Simulation summary

Calculations on BaAg2 in P6/mmm with HSE03 yield a density of states within about 0.2 eV of the Fermi level of 0.330 states/eV per atom and a mean Fermi velocity of 7.559 10⁵ m/s.

With rVV10, we obtain for MoSeTe in C2/m a bulk modulus of 41 GPa.